{"formula": "monoclinic Ni-Al compound NiAl2", "sg": "P21/m", "case": "applied [100]–[010] shear of +2.25%", "xc": "PBE", "computed band-gap energy [eV]": 0.0}